First-principles data

At the DD-PBE0 on HSE06 geometries level, hydrogen at an interstitial site complexed with a lanthanum dopant on a zirconium site in m-ZrO2 (charge -1, spin 1/2, about C1 symmetry, nucleus: Zr with 7 O at 2.04 to 2.26 Å, 3.34 Å from the atom with the most spin) (remark: not checked against measurements; this charge is never the stable one) shows a quadrupole coupling eQVzz/h of ⁹¹Zr of -26.1 MHz. At the DD-PBE0 on HSE06 geometries level, F on O's site next to Si on Hf's site in HfZrO4 (space group Pc) (polar orthorhombic phase, Hf and Zr in alternate (001) planes, charge 0, spin 1/2, on the O site with 2 Hf and 1 Zr at a mean 2.11 Å, about C1 symmetry, nucleus: Zr with 7 O at 2.10 to 2.29 Å, 3.3 Å from the atom with the most spin) (remark: this charge is never the stable one) shows a quadrupole coupling eQVzz/h of ⁹¹Zr of 18.7 MHz and a net spin on the atom (in its Voronoi cell) of 0.008 electrons.